zinc on the hafnium site near the interface of a-HfO2 on a-InGa3Zn2O8, at a depth of 5.6 Å in amorphous HfO2 from interface 2, 7-fold coordinated by O by DFT-HSE06 (remark: one site in one model; includes a wider rearrangement of the stack; involves a charge at which the stack's own anions bond to each other; not converged with the cell's size; this method missed its lab check) → transition level above valence band of amorphous InGa3Zn2O8 (0/-2) 1.35 eV, transition level below conduction band of amorphous InGa3Zn2O8 (0/-2) 1.51 eV, transition level above valence band of amorphous HfO2 (0/-2) 1.25 eV, transition level below conduction band of amorphous HfO2 (0/-2) 4.31 eV
interstitial carbon near the interface between amorphous Al2O3 and the underlying amorphous InGa3Zn2O8, 0.8 Å into the amorphous InGa3Zn2O8 from interface 2, bonded to 1 Ga + 2 O at charge +2, bonded to 1 Ga + 1 In + 1 O at charge 0 by TASK (remark: one site in one model; a metastable level in HSE06; the glass itself may hold the carrier; the same calculation in HSE06 missed its lab check) → transition level above valence band of amorphous InGa3Zn2O8 (+1/0) 2.26 eV